DFT results

DFT (r2SCAN) gives orthorhombic WHfSi2O8 [Imm2] a formation energy per atom of -2.75 eV/atom.
revTPSS predicts that cubic BaTiO3 [Pm-3m] (+1.5% shear strain between [110] and [001]) has a calculated smallest direct gap of 1.867 eV. Measurements on unstrained BaTiO3 (Pm-3m) find a band gap of 3.41 eV (thermal gap from high-temperature equilibrium conductivity (above 600 C), conductivity minimum vs PO2).
PET-OMAD-S (machine-learned potential) predicts that Ti4AlSiC2 [Pm] (at 20 GPa) has a cell volume per atom of 11.7 Å^3/atom.
DFT-LDA predicts that a sheet of AlSe (-0.75% uniaxial strain along a shortest lattice vector) has an ionization potential (IP) of 5.20 eV.
DFT (PBEsol) gives an ultrathin sheet of TaWS2Se2 (uniaxially strained in-plane by -0.8%, normal to a shortest lattice vector) a density of electronic states g(E) within roughly 0.2 eV on either side of the Fermi level of 0.488 states/eV per atom, a strain energy of 0.887 meV/atom and a uniaxial stress as force per unit width (positive for tension) of -0.909 N/m.
rev-vdW-DF2 predicts that tetragonal Ti2Ag [I4/mmm] ((001) in-plane biaxial strain of +1%) has a cell volume per atom of 17.2 Å^3/atom.
DFT (PBEsol) gives tetragonal K4PtNiH4 [P4/mmm] (ε = -3% along [110], all other strain components zero) (remark: without LO-TO splitting) a top zone-centre optical mode of 1989 cm^-1.
PBE0@PBE predicts that ferroelectric LiNbO3 has a calculated energy gap of 6.15 eV. When it is measured, the optical gap is 3.8 eV (single crystal, approximate, absorption edge at 330 nm).
DFT (PBE) predicts that Ti3Nb [Pm-3m] has an a of 4.129 Å, a mass per unit volume of 5.578 g/cm^3, an average nearest-neighbour interatomic distance of 2.920 Å and a minimum pair distance r_min around Nb sites of 2.920 Å.
rVV10 predicts that monoclinic ZnSiSe3 [Cm] (1 GPa) has a mh* (harmonic average over directions) of 0.501 m0.
DFT-LDA gives GeSiN2O [Cm] (+3% biaxial strain in the (001) plane) a calculated energy gap of 3.36 eV.
DFT (PBE) predicts that rhombohedral GaLaO3 ((0001) in-plane biaxial strain of +2.4%) has a lowest ω_opt(Γ) (< 0 if imaginary) of 55.69 cm^-1.